{"formula": "Bi4Sb2Se4Te5", "sg": "Cm", "case": "sheet, 2 layers", "xc": "HSEsol", "remark": "doubtful", "electron affinity [eV]": 4.64}
{"formula": "HgGeSe (110)", "sg": "No. 31", "case": "16.6 Å thick", "xc": "HSE12", "electron affinity [eV]": 4.42}
{"formula": "BeCd3S2Te2 (11-20)", "sg": "No. 160", "case": "6.3 Å thick", "xc": "GGA-PBEsol", "electron affinity [eV]": 3.93}
{"formula": "CdZn2SeTe2 (100)", "sg": "No. 119", "case": "4.3 Å thick", "xc": "r²SCAN+D4", "electron affinity [eV]": 3.25}
{"formula": "SrCaTe4", "sg": "P4/nbm", "case": "(100) surface, 13.7 Å film", "xc": "GGA-PBEsol", "electron affinity [eV]": 3.84}
{"formula": "ordered PbS0.6Se0.4 (110)", "sg": "No. 139", "case": "12.0 Å thick", "xc": "rev-vdW-DF2", "electron affinity [eV]": 3.30}
{"formula": "Rb2MnHgCl6", "sg": "Fm-3m", "case": "(100) surface, 10.8 Å film", "xc": "HSE", "remark": "not the ground state", "electron affinity [eV]": 4.62}
{"formula": "ordered In0.75Ga0.25Se", "sg": "No. 6", "case": "2D sheet, number of layers: 1", "xc": "r²SCAN+D3(BJ)", "remark": "doubtful", "electron affinity [eV]": 4.27}